Simulation summary

SrNi5 in Pnma, (101) surface; r2SCAN; E_surf: 1.2 J m⁻²
W4Tc in I4/m, (312) surface; r2SCAN; E_surf: 3.5 J m⁻²
Mn2RhO6 in P42/mnm, (100) surface; r2SCAN; E_surf: 1.6 J m⁻²
Ti4O5 (310) in I4/m; r2SCAN; E_surf: 1.1 J m⁻²
Mn3O2Te (013) in Ibam; r2SCAN; E_surf: 0.3 J m⁻²
LiMgPdSn-type CoFeMnSi (111); r2SCAN; E_surf: 2.4 J m⁻²
BeB2O4 (101) in Pna21; r2SCAN; E_surf: 1.4 J m⁻²
RuFeMn2 (212) in P4/mmm; r2SCAN; E_surf: 2.3 J m⁻²
Au2CaSrAs2 (11-28) in P-6m2; r²SCAN+rVV10; E_surf: 0.9 J m⁻²
Cr8NiCd3S16 (11-1) in Cc; r2SCAN (remark: may be polar); E_surf: 1.0 J m⁻²
HgInSbTe in R3m, (0001) surface; r²SCAN+rVV10; E_surf: 0.2 J m⁻²
In3Pd2Co4Zr2Li (110) in Immm; r2SCAN; E_surf: 1.8 J m⁻²